Compound	Space group	Method	Bulk modulus B0 [GPa]
Y3InO	P1	r2SCAN+rVV10	58
La2InGa3	Fmmm	r2SCAN meta-GGA	68
Ca2RhSbO6	P21/c	r2SCAN meta-GGA	174
SrLaRhO4	I4mm	r2SCAN meta-GGA	157
Rh6In2Sn3B2	P-62m	r2SCAN meta-GGA	159
gadolinium hafnate	C2/m	r2SCAN meta-GGA	112
SrPt3O4	Pm-3n	r2SCAN meta-GGA	199
La4Pd2Sn5	C2/m	r2SCAN meta-GGA	68
Mg6NiPd5	Cmmm	r2SCAN meta-GGA	103
tantalum hemicarbide	Pnma	r2SCAN meta-GGA	274
LaNbRu	P4/nmm	r2SCAN meta-GGA	94
SrPd2Zn5	Immm	r2SCAN meta-GGA	64